DFT results

LDA run on polar orthorhombic ZrO2 (space group Pca2₁), (001) film, -1% biaxial strain, single domain, axis 1 = long axis, axis 3 ∥ P (fluorite reference) (remark: not checked against measurements) finished: elastic constant C44 = 88 GPa, elastic constant C55 = 99 GPa, elastic constant C66 = 140 GPa
LDA run on polar orthorhombic (Pca21) HfO2 with Si on 6.25% of the cation sites, (001) film at -3% biaxial strain, one quasi-random Hf30Si2O64 cell, single domain, axis 1 the long one and 3 along the polarization as counted from fluorite (remark: not checked against measurements) finished: elastic constant C44 = 96 GPa, elastic constant C55 = 108 GPa, elastic constant C66 = 153 GPa
PBEsol run on polar orthorhombic (Pca21) ZrO2 with Ti on 6.25% of the cation sites, (001) film at +1% biaxial strain, one quasi-random Zr30Ti2O64 cell, single domain, axis 1 the long one and 3 along the polarization as counted from fluorite (remark: not checked against measurements) finished: elastic constant C44 = 75 GPa, elastic constant C55 = 62 GPa, elastic constant C66 = 101 GPa
PBEsol run on Hf0.5Zr0.5O2:Ge (Pca2₁, Ge on 9.38% of cation sites), fully relaxed, one Zr15Hf14Ge3O64 special quasirandom structure (SQS), single-domain, x_1 along the long axis and x_3 along P, with P referenced to fluorite (remark: not checked against measurements) finished: elastic constant C44 = 74 GPa, elastic constant C55 = 51 GPa, elastic constant C66 = 98 GPa
HSE06 run on Pca2_1 ZrO2:Mo with 6.25% Mo and 3.12% charge-compensating vacancies, both on the cation sublattice, fully relaxed, one Zr29Mo2O64 special quasirandom structure (SQS), single-domain, x_1 along the long axis and x_3 along P, with P referenced to fluorite (remark: not checked against measurements) finished: elastic constant C44 = 71 GPa, elastic constant C55 = 59 GPa, elastic constant C66 = 94 GPa
PBEsol run on HfO2:Ti (Pca2₁, Ti on 6.25% of cation sites), single-domain (111) epitaxial film at +2% in-plane biaxial strain, single Hf30Ti2O64 SQS, 1 ∥ long axis, 3 ∥ polarization defined relative to the fluorite phase (remark: not checked against measurements) finished: elastic constant C44 = 81 GPa, elastic constant C55 = 55 GPa, elastic constant C66 = 107 GPa
r2SCAN+rVV10 run on polar orthorhombic (Pca21) Hf0.5Zr0.5O2 with Ti on 6.25% of the cation sites, (001) film at +1% biaxial strain, one quasi-random Hf15Zr15Ti2O64 cell, single domain, axis 1 the long one and 3 along the polarization as counted from fluorite (remark: not checked against measurements) finished: elastic constant C44 = 85 GPa, elastic constant C55 = 71 GPa, elastic constant C66 = 115 GPa
r2SCAN run on polar orthorhombic (Pca21) ZrO2 with Y on 12.5% of the cation sites and Ta on 12.5% of the cation sites, stress-free, one quasi-random Zr24Y4Ta4O64 cell, single domain, axis 1 the long one and 3 along the polarization as counted from fluorite (remark: not checked against measurements) finished: elastic constant C44 = 81 GPa, elastic constant C55 = 72 GPa, elastic constant C66 = 113 GPa
r2SCAN+rVV10 run on ZrO2:Ge (Pca2₁, Ge on 6.25% of cation sites), single-domain (001) epitaxial film at +1% in-plane biaxial strain, single Zr30Ge2O64 SQS, 1 ∥ long axis, 3 ∥ polarization defined relative to the fluorite phase (remark: not checked against measurements) finished: elastic constant C44 = 77 GPa, elastic constant C55 = 49 GPa, elastic constant C66 = 87 GPa
r2SCAN+rVV10 run on polar orthorhombic (Pca21) ZrO2 with Y on 6.25% of the cation sites and compensating vacancies on 1.56% of the O sites, (001) film at -2% biaxial strain, one quasi-random Zr30Y2O63 cell, single domain, axis 1 the long one and 3 along the polarization as counted from fluorite (remark: not checked against measurements) finished: elastic constant C44 = 85 GPa, elastic constant C55 = 86 GPa, elastic constant C66 = 128 GPa
LDA run on La-doped polar orthorhombic HfO2 (Pca2₁) with La on 6.25% of cation sites and charge-compensating vacancies on 1.56% of O sites, single-domain (001) epitaxial film at -1% in-plane biaxial strain, single Hf30La2O63 SQS, 1 ∥ long axis, 3 ∥ polarization defined relative to the fluorite phase (remark: not checked against measurements) finished: elastic constant C44 = 92 GPa, elastic constant C55 = 93 GPa, elastic constant C66 = 130 GPa
PBEsol run on polar orthorhombic (Pca21) HfO2 with Y on 6.25% of the cation sites and Ta on 6.25% of the cation sites, (001) film at +2% biaxial strain, one quasi-random Hf28Y2Ta2O64 cell, single domain, axis 1 the long one and 3 along the polarization as counted from fluorite (remark: not checked against measurements) finished: elastic constant C44 = 84 GPa, elastic constant C55 = 68 GPa, elastic constant C66 = 105 GPa